Calculated properties

With HSE06, we obtain for Be1 Cd2 Se3 (space group P3m1, no. 156) a calculated direct band gap of 1.879 eV.
With GLLB-SC, we obtain for zirconium tetrachloride (space group I-42m, no. 121) a calculated direct band gap of 7.391 eV.